vacuum-separated Hf0.5Zr0.5O2 (-111) slab containing 6 cation layers and constructed from the monoclinic structure (space group P21/c), Hf/Zr alternating plane by plane, clean surfaces, 1 substitutional Ba at Hf sites with 1 O vacancy in a 44 Å² lateral cell, dopants in the second cation layer from the surface | r²SCAN+rVV10 (remark: not checked against measurements) | mean CN_eff(Ba): 9.5 | ⟨d_bond⟩ of Ba: 2.737 angstrom | mean Ba Bader charge: 1.56 e | minimum distance r_min from Ba to the O vacancy site: 4.06 angstrom | mean Δ(bond vector) far from dopants: 0.03 angstrom